Simulation summary

A neutral Vac_{Y} center in InScYN3 (P3m1) (24-atom cell, from the pure elements) was studied in LDA (remark: doubtful: it includes the strain energy of another functional's geometry), where its defect formation energy equals 9.10 eV.
A neutral Vac_{Ga} center (next to 1 As and 3 P) in Ga2In3P2As3 (R3m) (30-atom cell, from the pure elements) was studied in PBEsol (remark: doubtful), where its defect formation energy equals 2.86 eV.
A neutral N interstitial in rock-salt LaSe (Fm-3m) (32-atom cell, La-rich) was studied in LDA, where its defect formation energy equals -1.42 eV.
A neutral Vac_{Hf} center (next to 2 C and 4 N) in Zr2Hf2CN3 (Imm2) (32-atom cell, from the pure elements) was studied in PET-MAD-S 1.6 (machine-learned potential), where its defect formation energy equals 4.05 eV.
A neutral N vacancy in rock-salt ZrN (Fm-3m) (32-atom cell, Zr-rich) was studied in PBEsol, where its defect formation energy equals -0.41 eV.
Within PET-OMat-S (machine-learned potential), a neutral Ti_{i} center in Ti (P6/mmm) (36-atom cell, from the pure elements) is found to have a defect formation energy of 4.00 eV.
Within PET-OMat-S+D3(BJ) (machine-learned potential), a neutral Cu_{i} center in trigonal Se (27-atom cell, from the pure elements) is found to have a defect formation energy of 0.92 eV.
A neutral Vac_{F} center (3-fold site) in cotunnite-type CaF2 (24-atom cell, F-rich) was studied in PW91 (remark: doubtful: it includes the strain energy of another functional's geometry), where its defect formation energy equals 6.92 eV.
A neutral Vac_{Mg} center (site 1 of 2) in ordered Mg0.5Zn0.5O (Cm) (36-atom cell, from the pure elements) was studied in BLYP+D3 (remark: doubtful: it includes the strain energy of another functional's geometry), where its defect formation energy equals 9.06 eV.
Within LDA, a neutral H interstitial in LaYTa2O8 (C2) (24-atom cell, from the pure elements) is found to have a defect formation energy of 1.49 eV.
Within PBE+D3(BJ), a neutral Vac_{Se} center (site 3 of 4) in MoNbSe4 (P-3m1) (36-atom cell, from the pure elements) is found to have a defect formation energy of 2.74 eV.
A neutral Vac_{Br} center in ordered CuI0.25Br0.75 (P-43m) (32-atom cell, from the pure elements) was studied in PET-OMAD-S (machine-learned potential), where its defect formation energy equals 1.86 eV.
A neutral Vac_{Se} center in LiSbSe2 (R-3m) (28-atom cell, from the pure elements) was studied in PBE+D3(BJ) (remark: doubtful: it includes the strain energy of another functional's geometry), where its defect formation energy equals 2.00 eV.
Within LDA, a neutral Vac_{Br} center in Sr4SiIBr3 (P-43m) (36-atom cell, from the pure elements) is found to have a defect formation energy of 3.54 eV.
A neutral Vac_{S} center (site 3 of 6) in Mo3WS6Se2 (P3m1) (36-atom cell, from the pure elements) was studied in PET-OMat-S+D3(BJ) (machine-learned potential), where its defect formation energy equals 3.66 eV.
Within MACE-MPA-0 (machine-learned potential), a neutral Al vacancy (site 2 of 3) in GaAl6BP8 (P-42m) (32-atom cell, from the pure elements) is found to have a defect formation energy of 3.30 eV.